| Compound | Space group | Case | Theory | Remark | Result | experiment |
|---|---|---|---|---|---|---|
| Li2SbNbO6 | R-3 | -0.75% uniaxial strain along [0001] | HSE06@PBE | - | computed energy gap 4.78 eV | - |
| LaAs2FeO6 | R3m, #160 | - | GGA-PBE | - | computed energy gap 1.07 eV | - |
| Ge2Si | P-3m1, #164 | - | PET-OMAD-S (machine-learned potential) | - | lowest optical phonon frequency at Γ (imaginary shown as negative) 59.25 cm-1 | - |
| MgSiO3 | R3c | -2.4% uniaxial strain along [1-100] | GW (G₀W₀@PBE) | - | computed energy gap 8.38 eV | unstrained MgSiO3 (enstatite, Pbca): band gap = 8.8 eV (300 K, normal-incidence specular reflectance) |
| In2GaAs3 | Imm2, #44 | +2% biaxial strain in the (001) plane | GGA-PBE | - | longest As–X distance (X = first-shell neighbor) 2.692 Å; strain perpendicular to the (001) plane -2.054 % | - |
| defect chalcopyrite zinc indium selenide | - | - | GGA-PBEsol | - | electron effective mass 0.10 m_0 | - |
| Rb2InCuCl6 | Fm-3m, #225 | +1.2% biaxial strain in the (001) plane | PET-OMAD-S (machine-learned potential) | - | average volume per atom 25.2 Å^3/atom | - |
| CaNa2ZrS4 | Pc, #7 | - | SevenNet-l3i5 (machine-learned potential) | without LO-TO splitting | highest Γ-point phonon frequency 331 cm-1 | - |
| Pb2HfTiO6 | P4/mmm | - | GGA-PBEsol | - | average volume per atom 13.0 Å^3/atom | - |
| ScInN2 | P4/mmm | +0.5% uniaxial strain along [110] | LAK | doubtful | directionally averaged hole effective mass (harmonic mean) 0.628 m_0 | - |
| Pb3Cd2Se5 | C2/m, #12 | +2% biaxial strain in the (001) plane, other dimensions held | r²SCAN | - | computed energy gap 0.82 eV | - |
| SnPtS4 | P2/m, #10 | - | GGA-PBE | doubtful: it includes the strain energy of another functional's geometry | formation enthalpy -0.39 eV per atom | - |
| AuBiF4 | Cmmm, #65 | - | PET-MAD-S 1.6+D3(BJ) (machine-learned potential) | - | average volume per atom 18.8 Å^3/atom | - |
| Hf3VO8 | C2/m, #12 | - | SCAN | - | computed energy gap 0.52 eV | - |
| Cu2InAlO4 | P-3m1 | - | HSE | - | computed energy gap 2.17 eV | - |
| TaGa3 | I4/mmm | +1% biaxial strain in the (001) plane | GGA-PBEsol | without LO-TO splitting | highest Γ-point phonon frequency 216 cm-1 | - |